Computed values

With PBEsol on r²SCAN geometries, we obtain for indium in place of an tantalum atom in amorphous Cu<sub>50</sub>Ta<sub>50</sub> (mean over sites) (remark: not checked against measurements; a learned potential made the glass; only 2 sites gave a value; sites were chosen for an easy hop of the host's atom) a binding energy to a neighbouring Ta vacancy (positive if they attract) of 0.45 eV and a barrier to hop into a neighbouring Ta vacancy of 0.14 eV.
Calculations on platinum in place of an tantalum atom in amorphous Ni<sub>50</sub>Ta<sub>50</sub> (mean over sites) with PBEsol on r²SCAN geometries (remark: not checked against measurements; a learned potential made the glass; only 2 sites gave a value; sites were chosen for an easy hop of the host's atom) yield a binding energy to a neighbouring Ta vacancy (positive if they attract) of -0.27 eV and a barrier to hop into a neighbouring Ta vacancy of 0.63 eV.
Calculations on niobium in place of an tantalum atom in amorphous TaB<sub>2</sub> (mean over sites) with PBEsol on r²SCAN geometries (remark: not checked against measurements; a learned potential made the glass; sites were chosen for an easy hop of the host's atom) yield a binding energy to a neighbouring Ta vacancy (positive if they attract) of 0.01 eV, a barrier to hop into a neighbouring Ta vacancy of 1.88 eV and an activation energy of the vacancy hop relative to Ta's own (barrier difference less binding) of -0.10 eV.
Calculations on copper in place of an tantalum atom in amorphous Ta<sub>50</sub>N<sub>32</sub>O<sub>18</sub> (mean over sites) with RPBE on r²SCAN geometries (remark: not checked against measurements; a learned potential made the glass; only 2 sites gave a value; sites were chosen for an easy hop of the host's atom) yield a binding energy to a neighbouring Ta vacancy (positive if they attract) of -0.05 eV.
With PBEsol on r²SCAN geometries, we obtain for palladium in place of an tantalum atom in amorphous Ni<sub>50</sub>Ta<sub>50</sub> (mean over sites) (remark: not checked against measurements; a learned potential made the glass; only 2 sites gave a value; sites were chosen for an easy hop of the host's atom) a binding energy to a neighbouring Ta vacancy (positive if they attract) of -0.22 eV and a barrier to hop into a neighbouring Ta vacancy of 0.39 eV.
Calculations on Si on Ta's site in amorphous Ta40W35Si25 (mean over sites) with RPBE on r²SCAN geometries (remark: not checked against measurements; a learned potential made the glass; some hops differ from the host atom's; only 2 sites gave a value; sites were chosen for an easy hop of the host's atom) yield a binding energy to a neighbouring Ta vacancy (positive if they attract) of -0.04 eV and an activation energy of the vacancy hop relative to Ta's own (barrier difference less binding) of -0.67 eV.
With PBEsol on r²SCAN geometries, we obtain for Ag on Ta's site in amorphous Ta4N5 (mean over sites) (remark: not checked against measurements; a learned potential made the glass; some hops differ from the host atom's; only 2 sites gave a value; sites were chosen for an easy hop of the host's atom) a binding energy to a neighbouring Ta vacancy (positive if they attract) of -0.69 eV.
Calculations on Be on Ta's site in amorphous Ta50Si20N30 (mean over sites) with RPBE on r²SCAN geometries (remark: not checked against measurements; a learned potential made the glass; some hops differ from the host atom's; only 2 sites gave a value; sites were chosen for an easy hop of the host's atom) yield a binding energy to a neighbouring Ta vacancy (positive if they attract) of -0.21 eV and an activation energy of the vacancy hop relative to Ta's own (barrier difference less binding) of -1.19 eV.
Calculations on beryllium in place of an tantalum atom in amorphous TaC (mean over sites) with RPBE on r²SCAN geometries (remark: not checked against measurements; a learned potential made the glass; some hops don't start from their lowest state; some hops differ from the host atom's; only 1 site gave a value; sites were chosen for an easy hop of the host's atom) yield a binding energy to a neighbouring Ta vacancy (positive if they attract) of -0.82 eV and an activation energy of the vacancy hop relative to Ta's own (barrier difference less binding) of -0.47 eV.
Calculations on bismuth in place of an tantalum atom in amorphous TaC (mean over sites) with RPBE on r²SCAN geometries (remark: not checked against measurements; a learned potential made the glass; some hops don't start from their lowest state; some hops differ from the host atom's; sites were chosen for an easy hop of the host's atom) yield a binding energy to a neighbouring Ta vacancy (positive if they attract) of 0.91 eV.
With RPBE on r²SCAN geometries, we obtain for Be on Ta's site in amorphous Ni50Ta50 (mean over sites) (remark: not checked against measurements; a learned potential made the glass; some hops differ from the host atom's; only 2 sites gave a value; sites were chosen for an easy hop of the host's atom) a binding energy to a neighbouring Ta vacancy (positive if they attract) of -0.34 eV.